HSE06 predicts that ordered Si0.125Ge0.875 [P-4m2, tetragonal] (under 4 GPa) has a lowest optical phonon at the zone centre (negative if imaginary) of 73.64 cm⁻¹.

SCAN0 predicts that Ga3BP4 [R3m, rhombohedral] has a calculated band gap of 2.47 eV.

LDA gives Sn2Sb2Te5 [P-3m1, trigonal] a volume of 31.0 Å³ per atom.

optB88-vdW predicts that VTa2Nb2 [C2/m] has a density of states within about 0.2 eV of the Fermi level of 1.569 states/eV per atom.